DFT results

Ru3Si (P4/mmm), (001) surface, ending in half a plane of Si over Ru by DFT (r2SCAN) → surface formation energy 2.5 J/m^2
SrGa$_{2}$O$_{4}$(010) surface (P2$_{1}$/c), top layer O, then 2 O, from the bulk band edges by hybrid DFT (HSE06) → valence band maximum below the vacuum level 8.0 eV